Simulation summary

With r2SCAN+rVV10, we obtain for Nb₃MoSe₂Te₆ [P3m1, no. 156] ([11̄00] axis strained by -1.5%, remaining dimensions unchanged) a computed band gap of 0.00 eV.

Calculations on KOsOCl4 [C2/m] (+1.6% uniaxial strain along [010], other dimensions held) with r2SCAN+D3(BJ) yield a density of states within about 0.2 eV of the Fermi level of 0.530 states/eV per atom, a spin polarisation near the Fermi level of -66.61 %, an energy relative to the unstrained cell of 3.943 meV/atom and a uniaxial stress, positive in tension of 3.557 GPa.

With r2SCAN+D3(BJ), we obtain for Au₂SiO₃ [P2₁/m, no. 11] a hole mass (harmonic mean over directions) of 1.554 m_e.

With LDA, we obtain for LaScAl₂O₆ [P4/mmm, no. 123] (shear strain of +2.25% between the [100] and [001] directions) an electron effective mass of 0.64 electron masses.